Computed values

Within GGA-PBE, a freestanding sheet of CdHgZn2Cl8 is found to have an ionization potential of 7.57 eV.